With r2SCAN+rVV10, we obtain for D019 Ir3Mo a density of electronic states g(E) within roughly 0.4 eV on either side of the Fermi level of 0.607 states/eV per atom. With DFT (PBEsol), we obtain for Al2InB3P3Sb3 in P31m a directionally averaged hole effective mass (harmonic mean) of 0.276 m_0, a Hill-averaged shear modulus GH of 54.62 GPa, a VRH-averaged elastic modulus E of 135.3 GPa, a maximum zone-centre phonon frequency ω_max of the modelled cell of 657.9 cm⁻¹, a ΔE_mix vs. P3m1 InBPSb and P3m1 AlBPSb of -5.487 meV/atom and a Hill-averaged Poisson ratio of 0.239.